First-principles data

crystal	symmetry	case	theory	remark	result	lab value
monoclinic Al₅As₅InSb	Cm, No. 8	neutral vacant arsenic site (site 2 of 5), 36-atom host supercell	revTPSS	doubtful: the moment doesn't fit the electron count, so bands are partly filled on this k-mesh	calculated widest gap near the Fermi level 0.321 eV; calculated gap between filled and empty levels 0.000 eV	-
tetragonal indium phosphate	I4₁/amd, No. 141	indium-site germanium, 1 of 6 replaced	HSE	doubtful	calculated widest gap near the Fermi level 1.196 eV	undoped InPO4 (orthorhombic, Cmcm): band gap 4.5 eV
monoclinic ordered In₀.₅Ga₁.₅Se₂Te	Cm, No. 8	neutral vacant tellurium site (next to 1 Ga and 2 In), 30-atom host supercell	HISS	-	calculated widest gap near the Fermi level 1.833 eV; calculated gap between filled and empty levels 1.833 eV	-
KVCl6	F-43m	W substituting for V, 1 in 4	B1WC	doubtful	calculated widest gap near the Fermi level 0.569 eV	-